With PBEsol with the coupling to phonons, we obtain for BaInSn3 (space group I4mm) a Sommerfeld coefficient γ of 8.25 mJ/(mol K²).
With PBEsol with the coupling to phonons, we obtain for NbOs3 (space group #221) a Sommerfeld coefficient γ of 17.97 mJ/(mol K²).
With PBEsol with the coupling to phonons, we obtain for LiRuP (space group P4/nmm) a Sommerfeld coefficient γ of 2.70 mJ/(mol K²).
With PBEsol with the coupling to phonons, we obtain for CaYPd2 (space group #225) a Sommerfeld coefficient γ of 5.77 mJ/(mol K²).